Task: estimate the revPBE result for TiSiO4 (Cmmm).
Answer: m_h* (harmonic average over directions) 1.974 m0

Task: estimate the PBEsol result for AlGaO3 (R-3).
Answer: m_h* (harmonic average over directions) 1.610 m0

Q: What does PBEsol give for Ga2AlP2As (P3m1)?
A: The m_h* (harmonic average over directions) is 0.228 m0.

Task: estimate the rVV10 result for NbOBr3 (C2/m) (on the lattice of PaOBr3) (remark: doubtful).
Answer: m_h* (harmonic average over directions) 3.610 m0